According to HSE06 hybrid DFT, Ti₈Fe₆IrPt (space group I4/mmm, tetragonal) has a DOS within ~0.4 eV of E_F of 0.383 states/eV per atom.
At the r2SCAN meta-GGA level, IrAu5 (space group C2/m) (remark: doubtful: the k-mesh, or the interpolation on it, may be too coarse) shows a mean nearest-neighbour distance of 2.820 Å, a unit-cell edge length a of 12.54 Å, a b-axis length of 2.822 Å and a lattice constant c of 5.916 Å.
At the SOGGA level, Tl2RuCl2Br4 (space group C2/m) shows a theoretical energy gap of 0.00 eV.
According to HISS, FeCo₄Pt₈ (space group C2/m, monoclinic) (at 8 GPa) has a DOS within ~0.4 eV of E_F of 0.330 states/eV per atom, a spin polarisation of the electronic states near the Fermi level of -24.06 % and a largest on-site spin moment of 3.482 Bohr magnetons.
At the HSE06+BSE level, C10H12O8 (space group P-1) (at 4 GPa) shows an E_b (lowest direct exciton) of 2.221 eV and an E_opt (first bright exciton) of 3.199 eV.
According to r2SCAN meta-GGA, MoFe₂Ni₅ (space group I4/mmm, tetragonal) (remark: doubtful) has a minimum optical phonon frequency ω_min at the Γ point (imaginary modes negative) of 104.9 cm-1.
At the B3LYP level, As4Te5 (space group P21/m) (at 2 GPa) shows a theoretical energy gap of 1.43 eV.
According to r2SCAN meta-GGA, Nb₂NiAl₃ (space group P6₃/mmc, hexagonal) has a unit-cell edge length a of 5.122 Å, a lattice constant c of 7.787 Å, a calculated density of 6.108 g/cc and a mean nearest-neighbour distance of 2.569 Å.
At the DFT (PBEsol) level, MnFe₃Ni₁₂ (space group P4/mmm, tetragonal) (on the lattice of MnPd3Ni12) shows a transverse sound velocity v_t of the polycrystalline aggregate of 3.289 km s⁻¹ and a Debye temperature from elastic wave velocities of 484.3 K.
At the HSE06 hybrid DFT level, Hg₃Zn₅S₆Te₂ (space group P3m1, trigonal) (+1% uniaxial strain along [0001], other dimensions held) shows a theoretical energy gap of 0.54 eV.
According to r2SCAN+SOC, LiCu₃ (space group Pm3̄m, cubic) has a mean atomic volume of 11.5 Å³/atom.
According to PBEsol+SOC, Mn₂GaAl (space group P4/mmm, tetragonal) has a DOS within ~0.2 eV of E_F of 0.809 states/eV per atom, a largest on-site spin moment of 1.830 Bohr magnetons and a largest single-atom μ_orb (magnitude) of 0.031 Bohr magnetons.
At the PET-OMAD-S+D3(BJ) (machine-learned potential) level, C2MgN2Se2 (space group P21/c) (at 3 GPa) shows a mean atomic volume of 15.8 Å³/atom.
According to DFT-LDA, Zn3Bi2 (space group P-3m1) has a mean atomic volume of 22.4 Å³/atom.
At the r2SCAN meta-GGA level, Co₆NiGe₂Si₂ (space group P3m1, trigonal) shows an enthalpy of formation of -0.17 eV atom⁻¹.
According to DFT (PBEsol), ZrTiN₂ (space group P2/m, monoclinic) has a DOS within ~0.4 eV of E_F of 0.421 states/eV per atom and an energy relative to the C2 ordering of 21.18 meV atom⁻¹.